crystal; system; method; remark; binding energy of F relative to interstitial F at 7.0 Å into the amorphous InGaZnO4, positive for bound, E_F at the a-InGaZnO4 VBM [eV]
Sn substituting for Ga together with added F near the amorphous SiO2/amorphous InGaZnO4 interface (structural model 2); 6.3 Å into the amorphous InGaZnO4 from interface 1; r2SCAN; "one site in one model; includes a wider rearrangement of the stack; not checked against measurements"; 0.54